Calculations on Cu2 S3 Se1 Si1 Zn1 (space group Cm, no. 8) with r2SCAN yield a mean atomic volume of 18.6 Å3/atom.

With r2SCAN, we obtain for Au1 Br28 C15 Hf30 Sb1 Te1 (space group Cm, no. 8) a mean atomic volume of 23.8 Å3/atom.